{"compound": "gaseous SiCl3(hmds)⁺", "system": "doublet, cation of: (bis(trimethylsilyl)amino)trichlorosilane", "method": "ωB97X-D3(BJ)", "silicon–chlorine distance (centre to ligand) [angstrom]": 2.004, "silicon–nitrogen distance (centre to ligand) [angstrom]": 1.784, "smallest Cl-Si-Cl angle (at the central atom) [degrees]": 108, "largest Cl-Si-Cl angle (at the central atom) [degrees]": 115, "smallest Cl-Si-N angle (at the central atom) [degrees]": 105, "largest Cl-Si-N angle (at the central atom) [degrees]": 114}
{"compound": "the transition state of the gas-phase ligand exchange Co(tmeda)Cl2 + SiH(CH3)3 → CoH(tmeda)Cl + SiCl(CH3)3", "system": "quartet path; tmeda: tetramethylethylenediamine", "method": "ωB97X-D3(BJ)", "interatomic distance R(Si-Cl) of the incipient bond [angstrom]": 2.35, "forming-bond Si-Cl Mayer BO": 0.64}
{"compound": "intermediate in the aqueous cleavage of the Si-Cl bond of Si(SiH3)3-Cl (a cluster model of silicon after a halogen's etch) by HF", "system": "1 further explicit water, etchant at 1 mol/L, associative path; at this point: adduct", "method": "B3LYP-D4/C-PCM", "Si–Cl_LG distance (LG: leaving group) [angstrom]": 2.531, "internuclear separation R(Si–F) of the new bond [angstrom]": 1.829, "angle subtended at the central atom by the added group and the leaving group [degrees]": 179}
{"compound": "gas-phase protonolysis SiCl(CH₃)₂(N(CH₃)₂) + HCl → SiCl₂(CH₃)(N(CH₃)₂) + CH₄", "method": "ωB97X-D3(BJ)", "newly formed Si–Cl bond distance in product 1 [angstrom]": 2.07, "first-product Mayer bond order for the newly created Si–Cl bond": 1.16, "Hirshfeld partial charge on the Si atom of the first product [e]": 0.39, "length of the newly formed H–C bond in the second product [angstrom]": 1.10, "H–C Mayer bond order in the second product (new bond)": 1.00}
{"compound": "the transition state of the gas-phase ligand exchange GeCl4 + SiF4 → GeCl3F + SiClF3", "system": "singlet path", "method": "ωB97X-D3(BJ)", "interatomic distance R(Si-Cl) of the incipient bond [angstrom]": 2.16, "forming-bond Si-Cl Mayer BO": 0.85}
{"compound": "gas-phase adduct of Rh(CH₂CHCH₂)(CO) with SiH₂Cl₂ preceding oxidative addition to form Rh(CH₂CHCH₂)(SiH₂Cl)Cl(CO)", "system": "singlet spin state", "method": "ωB97X-D3(BJ)", "Si–Cl distance (bond broken in the reaction) [angstrom]": 2.08, "Mayer bond order of the Si–Cl bond broken in the reaction": 1.08, "Rh-Si internuclear distance for the bond formed in going from reactants to products [angstrom]": 2.26, "MBO of the Rh–Si bond that forms in the reaction": 0.84, "Rh-Cl internuclear distance for the bond formed in going from reactants to products [angstrom]": 3.27, "MBO of the Rh–Cl bond that forms in the reaction": 0.07}
{"compound": "reactant complex of the gas-phase reaction HfCp2Cl2 + Si(NH2)4 → Hf(NH2)Cp2Cl + SiCl(NH2)3", "system": "singlet; second reactant: a molecular model of an amino group; surface modeled: silicon nitride", "method": "ωB97X-D3(BJ)", "Si-Cl internuclear distance for the bond formed in going from reactants to products [angstrom]": 3.86, "MBO of the Si–Cl bond that forms in the reaction": 0.00}